At the DFT (r2SCAN) level, BaSeO4 [P21/c, No. 14] (at 300 K) shows a lattice thermal conductivity within one 100 nm grain (a) of 1.6 W/(m K), a lattice thermal conductivity within one 100 nm grain (b) of 1.1 W/(m K) and a lattice thermal conductivity within one 100 nm grain (c) of 1.4 W/(m K). According to DFT (r2SCAN), CaGe(SO4)3 [R3c, No. 161] (at 300 K) has a lattice thermal conductivity within one 100 nm grain (a) of 1.5 W/(m K), a lattice thermal conductivity within one 100 nm grain (b) of 1.5 W/(m K) and a lattice thermal conductivity within one 100 nm grain (c) of 1.8 W/(m K). At the r2SCAN+U level, BaFeSi4O10 [P21212, No. 18] (at 300 K) shows a lattice thermal conductivity within one 100 nm grain (a) of 1.8 W/(m K). According to DFT (r2SCAN), kieserite-type ZnSeO4·H2O (at 300 K) has a lattice thermal conductivity within one 100 nm grain (a) of 2.9 W/(m K), a lattice thermal conductivity within one 100 nm grain (b) of 2.4 W/(m K) and a lattice thermal conductivity within one 100 nm grain (c) of 2.3 W/(m K). According to r2SCAN+rVV10, C4H8Cl2CoO2 [C2/c, No. 15] (at 300 K) has a lattice thermal conductivity within one 100 nm grain (a) of 0.57 W/(m K), a lattice thermal conductivity within one 100 nm grain (b) of 0.84 W/(m K) and a lattice thermal conductivity within one 100 nm grain (c) of 0.91 W/(m K). According to DFT (r2SCAN), Sr2(CN2)Cl2 [C2/m, No. 12] (at 600 K) has a lattice thermal conductivity within one 100 nm grain (a) of 2.3 W/(m K) and a lattice thermal conductivity within one 100 nm grain (c) of 1.6 W/(m K). According to DFT (r2SCAN), apatite-type Sr5V3O12Br (at 300 K) has a lattice thermal conductivity within one 100 nm grain (c) of 1.2 W/(m K). At the DFT (r2SCAN) level, SrB2O4 [Pbcn, No. 60] (at 300 K) shows a lattice thermal conductivity within one 100 nm grain (a) of 2.7 W/(m K), a lattice thermal conductivity within one 100 nm grain (b) of 10 W/(m K) and a lattice thermal conductivity within one 100 nm grain (c) of 1.9 W/(m K). At the DFT (r2SCAN) level, NaZn(CO3)(OH) [Pc] (at 300 K) shows a lattice thermal conductivity within one 100 nm grain (a) of 2.2 W/(m K) and a lattice thermal conductivity within one 100 nm grain (b) of 1.1 W/(m K). According to DFT (r2SCAN), KIn(CO3)2 [R-3, No. 148] (at 300 K) has a lattice thermal conductivity within one 100 nm grain (a) of 3.0 W/(m K), a lattice thermal conductivity within one 100 nm grain (b) of 3.0 W/(m K) and a lattice thermal conductivity within one 100 nm grain (c) of 1.1 W/(m K). According to DFT (r2SCAN), P2O5 [Fdd2, No. 43] (at 300 K) has a lattice thermal conductivity within one 100 nm grain (a) of 5.5 W/(m K), a lattice thermal conductivity within one 100 nm grain (b) of 3.7 W/(m K) and a lattice thermal conductivity within one 100 nm grain (c) of 2.5 W/(m K). According to r2SCAN+U, RbVO(PO4) [P212121] (at 600 K) has a lattice thermal conductivity within one 100 nm grain (a) of 0.80 W/(m K).